First-principles data

Mg3Cu5S7Se (P3m1) by MACE-MPA-0 (machine-learned potential) → C44 12.52 GPa
ordered Ga0.8Al0.2Sb (I-4) by PBE+D3 → cell volume per atom 29.8 Å^3/atom
H2ZrMoO6 (R-3) by PBE → ΔHf -1.77 eV per atom
NiBr2 (R-3m) by vdW-DF-C09 (remark: without LO-TO splitting) → maximum zone-center phonon frequency (no LO-TO splitting) 205 cm-1